Calculated properties

PBE0 with 36% exact exchange gives ZnNi(CN)4 [I-4m2] (share: 36) an E_g (PBE0, α = 36%) of 6.38 eV.